Calculated properties

Compound, Case, Functional, Remark, Result
a-InGaZnO4 terminated by OH at an areal density of 6.9 nm⁻², "band of the Si-H stretch of SiH3 bonded to O (the 3rd highest in wavenumber of 3 such; one mode per cell) at the reacting site before the step O-SiH3* + H2O → O-SiH2(OH)* + H2 (earlier: SiH3(NiPr2) binds at O-H and loses NiPr2 as HNiPr2), cell area 1.2 nm²", r2SCAN+rVV10, "one small patch, and a learned potential made the glass", mean length of the stretching bonds 1.499 Å; Cartesian force constant between the bond's two atoms (along the bond) 14.6 eV/Å²
bare Ru(0001), "band of the symmetric C-H stretch of CH3 bonded to Si (one mode per cell) at the reacting site after the step SiHMe3 → SiMe3* + H*, 1.0 nm² cell", DFT-PBEsol, the product may have lower forms, mean length of the stretching bonds 1.104 Å